1. an isolated pair of neutral Fe and Pb atoms, lowest electronic state found, the interaction energy over the bare nuclei's repulsion: scalar-relativistic r2SCAN (remark: not checked against measurements) screening function Φ(R = 0.35 Å) 0.0871, screening function Φ(R = 0.4 Å) 0.0680, screening function Φ(R = 0.45 Å) 0.0541, screening function Φ(R = 0.5 Å) 0.0435, screening function Φ(R = 0.6 Å) 0.0281, screening function Φ(R = 0.7 Å) 0.0183